{"formula": "Cd₅ZnS₃Se₃", "sg": "P3m1, #156", "case": "S_Se× (site 3 of 3), 36-atom cell, from the pure elements", "xc": "DFT (PBEsol)", "formation energy E_f [eV]": -0.21}
{"formula": "Zr₅Ti₄Ir₄ (101)", "sg": "I4/m, #87", "case": "7.9 Å film", "xc": "MS1", "work function Φ [eV]": 3.56}
{"formula": "inverse Heusler Mn₂CoGa", "case": "Ru_Co, 1 in 8", "xc": "PET-OMat-S (machine-learned potential)", "ΔE_sub [eV]": 0.19}
{"formula": "Pd5Sn7", "sg": "I4mm", "case": "neutral Pd vacancy (10-fold site), 36-atom cell, Sn-rich", "xc": "DFT (r2SCAN)", "formation energy E_f [eV]": 0.31}
{"formula": "Ag₃SiTe₄", "sg": "I4̄2m, #121", "case": "As_Si, 1 in 5", "xc": "DFT (r2SCAN)", "average DOS within approximately ±0.4 eV of the Fermi level [states/eV per atom]": 0.484}
{"formula": "MnPt₇Ge₂ (100)", "sg": "I4/mmm, #139", "case": "7.9 Å film", "xc": "DFT (PBEsol)", "work function Φ [eV]": 5.12}
{"formula": "CrFeSi (110)", "sg": "F4̄3m, #216", "case": "5.6 Å film", "xc": "r2SCAN+SOC", "remark": "doubtful", "surface formation energy [J m-2]": 2.58}
{"formula": "ZrTa₃C₄", "sg": "I4/mmm, #139", "case": "Zr_Ta× (site 2 of 2), 40-atom cell, from the pure elements", "xc": "r2SCAN+D3(BJ)+SOC", "remark": "doubtful: it includes the strain energy of another functional's geometry", "formation energy E_f [eV]": -0.96}
{"formula": "Ta₂Pt₃S₂Se₈", "sg": "P1̄, #2", "case": "Nb_Ta, 1 in 4", "xc": "optB88-vdW", "remark": "doubtful: it includes the strain energy of another functional's geometry", "ΔE_sub [eV]": -0.07}
{"formula": "ordered In₀.₆₂₅Ga₀.₃₇₅P₀.₇₅As₀.₂₅", "sg": "Pm, #6", "case": "Ga_In× (site 2 of 5), 32-atom cell, from the pure elements", "xc": "MACE-MPA-0 (machine-learned potential)", "formation energy E_f [eV]": -0.22}
{"formula": "CoPtCu", "sg": "I4mm, #107", "xc": "PET-OMat-S (machine-learned potential)", "average volume per atom [Å3/atom]": 13.0}
{"formula": "BaSrCdPBi (100)", "sg": "Cmc2₁, #36", "case": "9.2 Å film", "xc": "PET-OMat-S (machine-learned potential)", "surface formation energy [J m-2]": 0.52}